Simulation summary

When ScMn$_{2}$ in Fd$\bar{3}$m, No. 227 (in the unit cell of ScOs$_{2}$) is calculated with MACE-MPA-0 (machine-learned potential), the longitudinal acoustic velocity (polycrystalline average) is 4.128 km/s, the transverse wave speed c$_{T}$ in a polycrystalline solid is 2.745 km/s and the elastic Debye temperature θ$_{D}$ is 348.6 K.